DFT results

formula; space group; functional; remark; mixing enthalpy with respect to P-6m2 WN and P-6m2 WP [meV per atom]
W3P2N; R32; WC; doubtful: it includes the strain energy of another functional's geometry; 232.7